Calculated properties

When CaFeOSe [Pnma] is calculated with r²SCANh, the formation energy is -1.95 eV/atom. We ran DD-r²SCANH with spin-orbit coupling on O₄Rb₂Zn₃ [C2/c] and found that its calculated band gap is 4.43 eV. We ran GW (G0W0@r²SCAN) on Ga₄Sb₂SnTe [I-42m] (start: r²SCAN) and found that its calculated band gap is 0.85 eV. We ran r2SCAN on ordered MgSn₀.₅Ge₀.₅N₂ [Pc] (temperature: 300) and found that its lattice thermal conductivity along c at 300 K by the Boltzmann equation in r2SCAN is 46.15 W/(m K). When AsHZr [P-6m2] is calculated with HSE06, the calculated band gap is 0.11 eV. When the BeSe₂Zn(112) surface [P-4m2] is calculated with r2SCAN, the surface energy is 0.45 J/m2. We ran r2SCAN on Rb3Au7 [Cmmm] and found that its magnetic moment is 0.00 μB/atom. When N₅Zr₈ [P-4m2] is calculated with r2SCAN, the volume is 15.0 Å³/atom.